Calculated properties

At the DFT (r2SCAN) level, CaYPt<sub>2</sub>Ga<sub>4</sub> [Amm2, #38] shows a calculated bandgap of 0.00 eV.
At the DFT (r2SCAN) level, Hf6CrRu5 [Immm] shows a shortest Hf–Ru bond length of 2.79 Å and a shortest Hf–Cr bond length of 2.81 Å.
According to DFT (r2SCAN), Li<sub>2</sub>NiH<sub>5</sub> [Cmcm, #63] has a heat of formation of -0.25 eV atom⁻¹.
At the DFT (r2SCAN) level, Ba<sub>2</sub>Au<sub>7</sub>Ga [P-4m2, #115] shows a width of the hyperbolic region of 0.00 eV and a mean imaginary part of the interband dielectric function from 800 to 2500 nm of 30.
At the DFT (r2SCAN) level, Ba3Pt8Au [R3m] shows a mean imaginary part of the interband dielectric function from 800 to 2500 nm of 23.
At the r2SCAN with spin–orbit coupling level, C<sub>14</sub>H<sub>13</sub>IN<sub>2</sub>O<sub>5</sub> [Cc, #9] shows a VB spin splitting of 1 meV and a conduction-band spin splitting of 0.00 meV.
At the r2SCAN+rVV10 level, Tl<sub>4</sub>UPu<sub>3</sub>Te<sub>8</sub> [R-3m, #166] shows a shortest U–Te bond length of 3.14 Å, a shortest Pu–Te bond length of 3.15 Å and a shortest Tl–Te bond length of 3.45 Å.
At the DFT (r2SCAN) level, HfPdAg [P4/nmm, #129] shows an occupation n_5d per Hf atom of 2.9, a Hf 5d-band center vs. E<sub>F</sub> (occupied states) of -2.74 eV, an occupation n_4d per Pd atom of 9.2, a Pd 4d-band center vs. E<sub>F</sub> (occupied states) of -3.71 eV, an occupation n_4d per Ag atom of 9.7 and an Ag 4d-band center vs. E<sub>F</sub> (occupied states) of -5.53 eV.